{"compound": "In2B", "space_group": "P-1", "method": "GGA-PBEsol", "atomic volume [Å³ per atom]": 21.1}